Computed values

hexagonal gallium(III) nitride, fluorine–indium complex (F_i–In_Ga), charge 0, spin 1/2, about C1 symmetry, nucleus: F with 2 Ga at 1.86 to 2.01 Å, part of the defect, 2.19 Å from the atom with the most spin / PBEsol on HSE06 geometries (remark: this charge is never the stable one; in a test radical the isotropic part was over 25% off the all-electron value) / isotropic ¹⁹F hyperfine coupling constant 204 MHz / anisotropic hf coupling A_aniso of ¹⁹F (A∥ = A_iso + 2A_aniso) 154 MHz
ordered Hf0.5Zr0.5O2 (space group Pc), titanium–fluorine complex (TiHf–FO), polar orthorhombic phase, Hf and Zr in alternate (001) planes, charge 0, spin 1/2, on the O site with 2 Hf and 1 Zr at a mean 2.11 Å, about C1 symmetry, nucleus: F with 1 Ti at 2.15 Å, 1 Hf at 2.27 Å and 1 Zr at 2.29 Å, part of the defect, 2.15 Å from the atom with the most spin / DD-PBE0 on HSE06 geometries / isotropic ¹⁹F hyperfine coupling constant -3.51 MHz / anisotropic hf coupling A_aniso of ¹⁹F (A∥ = A_iso + 2A_aniso) 10.8 MHz / spin-up minus spin-down electron count in the atom's Voronoi cell 0.015 electrons
MgO (space group Fm-3m), B on Mg's site next to F on O's site, charge +1, spin 1/2, about Cs symmetry, nucleus: F with 5 Mg at 2.00 to 2.20 Å, part of the defect, 2.75 Å from the atom with the most spin / HSE06 hybrid DFT (remark: in a test radical the isotropic part was over 25% off the all-electron value) / isotropic ¹⁹F hyperfine coupling constant 377 MHz / anisotropic hf coupling A_aniso of ¹⁹F (A∥ = A_iso + 2A_aniso) 28.6 MHz
zircon (ZrSiO4), fluorine–fluorine complex (FO–FO), charge +1, spin 1/2, about C2 symmetry, nucleus: F with 1 Si at 1.66 Å and 2 Zr at 2.32 to 2.51 Å, part of the defect, 2.32 Å from the atom with the most spin, mean of 2 alike / DD-PBE0 on HSE06 geometries (remark: this charge is never the stable one) / isotropic ¹⁹F hyperfine coupling constant 13.9 MHz / anisotropic hf coupling A_aniso of ¹⁹F (A∥ = A_iso + 2A_aniso) 13.8 MHz / spin-up minus spin-down electron count in the atom's Voronoi cell 0.039 electrons